{"compound": "hydroxylated wurtzite ZnO(0001) with a bridging OH density of 5.6 × 10¹⁴ cm⁻²", "system": "surface Zn atom (bonded to 3 O, and to N of the adsorbate; 1.1 Å below the adsorbate-free surface's top heavy atom) beside the adsorbed product of the step O-H* + Hf(NMe2)4 → O-Hf(NMe2)3* + HNMe2, coverage 0.92 × 10¹⁴ cm⁻²", "method": "r2SCAN ΔSCF on r2SCAN+rVV10 geometries", "remark": "its lab check passed, but had no case like this; the slab has an unscreened polarization field; the product may have lower forms", "final-state term of ΔEB(Zn 2p3/2) relative to the substrate peak [eV]": -0.04}